Calculations on ordered Mg0.5Zn0.5GeO3 (space group C2/c, #15) with r2SCAN+D3(BJ) yield a calculated Eg of 3.22 eV.
With DFT-HSE06, we obtain for Li2CuGaF6 (space group C2/m, #12) a calculated minimum direct energy gap of 4.503 eV.
With DFT-r2SCAN, we obtain for KAlS2 (space group R-3m) a D_calc of 2.644 g/cc, an average distance from each atom to its closest neighbor of 2.623 Å, an a-axis lattice constant of 3.617 Å, a length of lattice vector c of 21.65 Å and a mean distance between the aluminum site and the 6 closest atoms of 2.459 Å.
With DFT-PBEsol, we obtain for ScNi2P2 (space group P-3m1, #164) (remark: without LO-TO splitting) a highest optical phonon frequency at Γ of 376 cm^-1.
Calculations on RuCuAl (space group P-3m1, #164) with SevenNet-0 (machine-learned potential) yield a G_VRH of 41.70 GPa, an isotropic Young's modulus in the Voigt–Reuss–Hill (VRH) scheme of 115.7 GPa, a stiffness matrix element C11 of 266.7 GPa, a stiffness matrix element C12 of 164.4 GPa, a stiffness matrix element C13 of 107.7 GPa and a stiffness matrix element C33 of 250.1 GPa.
Calculations on Ca3CdF4Cl4 (space group Pm) with HSE06+D3(BJ) yield a directionally averaged hole effective mass (harmonic mean) of 2.171 mₑ, a G_VRH of 14.35 GPa, an isotropic Young's modulus in the Voigt–Reuss–Hill (VRH) scheme of 36.78 GPa, a highest Gamma-point phonon wavenumber of the calculated cell of 371.7 cm^-1, a mixing energy relative to CdFCl and CaFCl in the R-3m structure of -5.325 meV atom⁻¹ and a Poisson's ratio (Voigt–Reuss–Hill average) of 0.281.
With TM, we obtain for La2OSe2 (space group Ibam, #72) a calculated minimum direct energy gap of 1.028 eV.
Calculations on ZnGe (space group Cm) with DFT-HSE06 yield a density of states N(E) averaged over approximately EF ± 0.2 eV of 0.283 states/eV per atom.